{"formula": "ZnInGaO₄", "sg": "R3m", "case": "point defect Ir(In), ordered host, defect in charge state 0", "xc": "GGA-PBEsol", "on-site force constant of Ir (softest direction) [eV/Å²]": 31.2, "on-site force constant of Ir (intermediate direction) [eV/Å²]": 38.1, "on-site force constant of Ir (stiffest direction) [eV/Å²]": 38.1}